First-principles data

gaseous WO2(C2H5)2 / ωB97X-D3(BJ) / permanent dipole moment 4.48 D
gaseous Hf(OSiH2OSiH2OSiH2OSiH2I)I3 / ωB97X-D3(BJ) / permanent dipole moment 4.89 D
gaseous Ru(Me-amd)(CH3O)(CO)2, Me-amd: N,N'-dimethylacetamidinate / ωB97X-V / permanent dipole moment 3.77 D
gaseous RhH(SiHCl2)(EtCp)(CO) / ωB97X-D3(BJ) / permanent dipole moment 4.27 D
gaseous Sc(SiBrF2)Br2 / ωB97X-D3(BJ) (remark: a species has a lower isomer) / permanent dipole moment 0.89 D
gaseous Ir(PH2)(CO)2 / ωB97X-D3(BJ) / permanent dipole moment 1.58 D
gaseous Cr(thd)3, from the crystal with space group C2/c, 4 formula units per primitive cell, hypothetical packing copied from the Sc analogue, an ordered model of a disordered crystal / rev-vdW-DF2 / total dipole moment 0.65 D / average Cr–O bond length 1.946 angstrom
gaseous triplet CuHCpI / ωB97X-D3(BJ) (remark: a species has a lower, rearranged form; a species is a high-lying triplet, not what would really form) / permanent dipole moment 6.26 D